First-principles data

compound, system, functional, remark, result
SiO₂ on Si₀.₇₅Ge₀.₂₅(001) coherently strained to Si, "Si dangling bond (backed by two Si and one Ge, a centre of the Pb family) near the interface, 0.9 Å into the Si0.75Ge0.25 from interface 1, total charge 0, reaction: Si-F + H2O → Si-OH + HF", RPBE, one path at one site in one model; the reactants have a lower arrangement; not checked against measurements, "EIS − [E(neutral passivated site) + E(H₂O, gas)] 0.68 eV"
a Si dangling bond (backed by three O) near the interface of SiO2 on Si0.5Ge0.5(001) strained to Si, "3.6 Å into the amorphous SiO2 from interface 2, total charge 0, reaction: Si-F + H2O → Si-OH + HF", HISS, one path at one site in one model; not checked against measurements, "EIS − [E(neutral passivated site) + E(H₂O, gas)] -0.11 eV; relative energy of the transition structure (zero: neutral passivated defect alone + gaseous H₂O) 1.28 eV"
Si_2O≡Si dangling bond near the Si(001)/SiO₂ interface, "1.2 Å into the Si from interface 1, total charge 0, reaction: Si-Cl + H2O → Si-OH + HCl", r2SCAN+rVV10, one path at one site in one model; an end point may not be fully relaxed; not checked against measurements, "EIS − [E(neutral passivated site) + E(H₂O, gas)] -0.66 eV; relative energy of the transition structure (zero: neutral passivated defect alone + gaseous H₂O) 0.55 eV; final-state energy relative to the isolated neutral passivated site and gas-phase H₂O 0.42 eV"
a Ga dangling bond (backed by three N) near the interface of HfO2 on GaN(0001), "0.7 Å into the GaN from interface 1, the Ga face, (0001), of GaN against HfO2, total charge 0, reaction: Ga-H + H2O → Ga-OH + H2", DFT-r2SCAN, one path at one site in one model; not checked against measurements, "EIS − [E(neutral passivated site) + E(H₂O, gas)] -0.24 eV; relative energy of the transition structure (zero: neutral passivated defect alone + gaseous H₂O) 1.04 eV; final-state energy relative to the isolated neutral passivated site and gas-phase H₂O -0.24 eV"